First-principles data

diamond-cubic Ge (space group Fd-3m), C on Ge's site next to N on Ge's site, net spin 0 μB at charge -1 and 1 μB at charge -2, in a metastable form at charge -1 / hybrid DFT (HSE06) (remark: it has rearranged away from the named sites; one charge is never the lowest (negative U); depends on the cell's size) / E(1-/2-) - E_VBM 0.42 eV / E_CBM - E(1-/2-) 0.37 eV